Computed values

Q: What does r2SCAN+rVV10 give for SnCs4Br6 in R-3c?
A: The electron mass (in the ab plane) is 1.3 m_e and the electron mass (along c) is 1.5 m_e.

Task: estimate the r2SCAN+rVV10 result for C4H5AgN4O3 in P21.
Answer: electron mass (at 4° from c) 1.7 m_e, electron mass (at 4° from the normal to the bc plane) 2.5 m_e and electron mass (along b) 13 m_e

Task: estimate the r2SCAN result for Mg2Li3SbS6 in C2/m.
Answer: electron mass (at 3° from the normal to the bc plane) 0.69 m_e, electron mass (along b) 0.82 m_e and electron mass (at 3° from c) 1.4 m_e

Task: estimate the r2SCAN result for Ag3Na3As2 in R-3m.
Answer: electron mass (in the ab plane) 0.14 m_e and electron mass (along c) 1.9 m_e

Q: What does r2SCAN+rVV10 give for ordered KI0.5Br0.5 in R-3m?
A: The electron mass (in the ab plane) is 0.38 m_e and the electron mass (along c) is 0.36 m_e.

Task: estimate the r2SCAN result for scandium oxide fluoride (ScOF) in Pnma.
Answer: electron mass (along b) 2.7 m_e, electron mass (along c) 2.8 m_e and electron mass (along a) 2.9 m_e

Q: What does r2SCAN+U give for vanadium(III) oxyfluoride (VOF) in P21/c?
A: The electron mass (along b) is 4.8 m_e, the electron mass (normal to the ab plane) is 10 m_e and the electron mass (along a) is 39 m_e.

Q: What does r2SCAN+rVV10 give for Sc2ErTl3Te6 in C2/m?
A: The electron mass (along a) is 0.53 m_e, the electron mass (along b) is 0.59 m_e and the electron mass (normal to the ab plane) is 21 m_e.